First-principles data

crystal, symmetry, system, theory, remark, result
Au1 Ba2 Cu1 Sb2(11-24), "P-6m2, No. 187", "top layer Au1 Ba2 Cu1 Sb2, then Au1 Ba2 Cu1 Sb2", r2SCAN+rVV10, -, outer atoms move out from slab middle (Ba) -0.04 Å; outer atoms move out from slab middle (Au) -0.34 Å; outer atoms move out from slab middle (Cu) -0.59 Å
monoclinic double perovskite strontium yttrium niobate(010), -, "top layer O, then O and SrO, from the bulk band edges", r²SCAN, -, electron affinity 2.54 eV
ordered Ta0.75Nb0.25S2, "R-3m, No. 166", -, r2SCAN+rVV10, -, volume 19.9 Å³/atom
SrIn2S4, Fddd, "La on Sr's site, site 8a at 0.12 0.12 0.12, in the growth that favours it most", r2SCAN+rVV10 with HSE06 band edges, further charges may be stable, formation energy with Fermi level in mid gap -0.22 eV
TaRh2, Pnma, "neutral Rh vacancy, site 4c at 0.06 0.25 0.78, Rh-rich", r²SCAN, -, formation energy 2.17 eV
Mn5 Sn7(110), "I4mm, No. 107", "top layer Sn, then 2 Sn", r²SCAN, -, work function 4.26 eV
10H-zinc sulfide, -, "vacant sulfur site (Va_S), 2a position with (x, y, z) = (0, 0, 0.28)", HSE06, -, transition level above valence band (+2/0) 1.61 eV; transition level below conduction band (+2/0) 1.77 eV; transition level above valence band (0/-1) 3.05 eV; transition level below conduction band (0/-1) 0.33 eV; transition level above valence band (-1/-2) 3.13 eV; transition level below conduction band (-1/-2) 0.25 eV
ordered Sn0.25Ge0.75O2, "Immm, No. 71", "nitrogen atom occupying an oxygen lattice site (N_O), crystallographic position 4j, x/a = 0.5, y/b = 0, z/c = 0.31", HSE06, -, emission width at 300 K (hole capture at charge -1) 0.73 eV
O2 Sc1 Se1 Y1, "P21/m, No. 11", zirconium atom occupying an yttrium lattice site (Zr_Y), r2SCAN with HSE06 band edges, further charges may be stable, zero phonon line (hole capture at charge 0) 2.58 eV; relaxation energy (hole capture at charge 0) 0.53 eV; mean phonon energy (hole capture at charge 0) 56 meV; lower bound on the Huang Rhys factor (hole capture at charge 0) 9.4; classical barrier to nonradiative capture (hole capture at charge 0) 1.97 eV; emission peak if radiative (hole capture at charge 0) 2.05 eV
Co2 Si2 Tb1(001), "I4/mmm, No. 139", "top layer a half-occupied layer of Tb, then Si", r²SCAN, -, work function 2.69 eV
Fe3 Ir1(001), "P4/mmm, No. 123", "top layer a half-occupied layer of Fe, then FeIr", r²SCAN, -, work function 3.76 eV
Al4 O8 Si1, "C2/m, No. 12", silicon interstitial (Si_i), r2SCAN with HSE06 band edges, -, emission width at 300 K (hole capture at charge -1) 0.83 eV
Lu2 O7 Ta2(111), "Fd-3m, No. 227", "top layer 3 O, then O", r²SCAN, -, work function 3.43 eV
S9 Sb8(0001), "R-3m, No. 166", "top layer S, then Sb, S, Sb, S and Sb", r2SCAN+rVV10, -, work function 5.03 eV
wurtz-stannite AgCd2GaS4, -, "vacant gallium site (Va_Ga), in the growth environment that most promotes this defect", r2SCAN with HSE06 band edges, further charges may be stable, formation energy with Fermi level in mid gap 2.50 eV
Mg4 N12 P6 Se1(100), "I-43m, No. 217", "top layer a half-occupied layer of P, then 2 Mg", r²SCAN, -, outer atoms move out from slab middle (P) 0.13 Å
K1 O5 P1 Sn1, "Pna21, No. 33", excess electron self-trapped as a small polaron, r²SCAN, -, trapping energy 0.40 eV; level below conduction band 2.12 eV; distortion energy 1.72 eV
BaTi0.238Zr0.762O3, "Pm-3m, No. 221", random mixed crystal, r²SCAN, -, formation energy -3.55 eV/atom
FeB-type lanthanum monosilicide(210), -, "top layer Si, then La", r²SCAN, -, outer atoms move out from slab middle (Si) -0.16 Å
Ba1 Ni1 S2(001), "P4/nmm, No. 129", "top layer S, then Ba", r²SCAN, -, moment within spheres of topmost atoms (Ni) 1.09 μB
monoclinic strontium orthosilicate, -, "lanthanum atom occupying a strontium lattice site (La_Sr), 4e (0.31, 0.16, 0.08), under optimal growth conditions for forming this defect", r2SCAN with HSE06 band edges, further charges may be stable, formation energy with Fermi level at valence band top (charge +1) -3.81 eV
Sb1 Se3 Y1, "P21/m, No. 11", "antimony-on-selenium antisite defect (Sb_Se), 2e (0.42, 0.25, 0.34)", r2SCAN+rVV10 with HSE06 band edges, -, unpaired electrons (charge 0) 1; unpaired electrons (charge -1) 0.00
orthorhombic barium orthosilicate, "Pnma, No. 62", silicon interstitial (Si_i), r2SCAN with HSE06 band edges, further charges may be stable, transition level above valence band (-1/-2) 4.79 eV; transition level below conduction band (-1/-2) 1.63 eV
CaSi(PO4)2, C2/m, "(112) surface, ending in O over O and P", r²SCAN, -, outer atoms move out from slab middle (O) 0.68 Å
NaLuS2, R-3m, interstitial S, r2SCAN with HSE06 band edges, -, emission width at 300 K (electron capture at charge +1) 0.41 eV
I2 Te2 Th1(11-2), "C2/m, No. 12", "top layer TeI, then Th, from the bulk band edges", r2SCAN+rVV10, -, ionization energy 5.49 eV
calcium diselenite (CaSe2O5), "Pbca, No. 61", "hydrogen interstitial defect (H_i), in the growth environment that most promotes this defect", r2SCAN with HSE06 band edges, -, formation energy with Fermi level in mid gap 1.36 eV
C1 Fe1 Sc2 Zn1(110), "P4/mmm, No. 123", "top layer a half-occupied layer of Sc, then FeZnC", r²SCAN, -, outer atoms move out from slab middle (Sc) -0.13 Å
cinnabar-type HgSe, P3221, As on Se's site, r2SCAN+rVV10 with HSE06 band edges, further charges may be stable, zero phonon line (electron capture at charge 0) 1.00 eV; relaxation energy (electron capture at charge 0) 0.27 eV; mean phonon energy (electron capture at charge 0) 12 meV; lower bound on the Huang Rhys factor (electron capture at charge 0) 22.7; classical barrier to nonradiative capture (electron capture at charge 0) 0.49 eV; emission peak if radiative (electron capture at charge 0) 0.73 eV
calcium indium sulfide (CaIn2S4), "Cccm, No. 66", sulfur interstitial (S_i), HSE06, -, transition level above valence band (+2/0) 0.96 eV; transition level below conduction band (+2/0) 2.15 eV; transition level above valence band (0/-2) 1.94 eV; transition level below conduction band (0/-2) 1.17 eV
eitelite Na2Mg(CO3)2(0001), -, "top layer Na, then CO3, from the bulk band edges", r²SCAN, -, ionization energy 5.14 eV
Dy1 P1 S4, "I41/acd, No. 142", dysprosium interstitial (Dy_i), r2SCAN with HSE06 band edges, -, unpaired electrons outside 4f shells (charge +3) 0.00; unpaired electrons outside 4f shells (charge +1) 0.00; unpaired electrons outside 4f shells (charge 0) 1